CoSi<sub>2</sub> [Fm-3m], decohesion at a (111) layer of tungsten atoms substituting for cobalt, fluorite (C1) structure, 2.05 W atoms/nm², i.e. 1 per 4 primitive cells of the cleavage plane, no net charge in the cell, fracture between atomic planes separated by 1.53 Å, both surfaces terminated by Si
functional: PBEsol on rescaled r2SCAN geometries
remark: not checked against measurements
change in relaxed cleavage energy per tungsten atom (energy of segregation from the crystal to the cleaved surface, negative means embrittlement): -0.81 eV
relative change in relaxed work of separation with respect to the pure crystal: -7.7 %
relaxed cleavage energy (sum over both faces): 3.16 J m-2